According to SCAN+rVV10, In₆P₂As₃Sb [Pmm2] has an E_f of -0.26 eV/atom.